According to HSE06-D3(BJ)//r²SCAN+rVV10, a neutral N atom on Ge's site in H/Ge(110) (1.36 nm² cell) (remark: r2SCAN+rVV10 missed its lab check) has a subsurface segregation energy from layer 6 to layer 3, negative if favored of -0.10 eV, an E(layer 4) − E(layer 6) of -0.04 eV and a segregation energy from the sixth atomic layer to the top atomic layer, with that site's H released to the gas as ½ H₂ (negative if favourable) of -1.84 eV.
At the RPBE//r²SCAN+rVV10 level, a neutral S atom on Si's site in Cl-covered Si(110) (1.25 nm² cell) (remark: r2SCAN+rVV10 missed its lab check; includes a rearrangement of the surface; includes the strain of a crowded layer; the dopant has lost some of that site's bonds) shows a subsurface segregation energy from layer 6 to layer 3, negative if favored of -0.09 eV.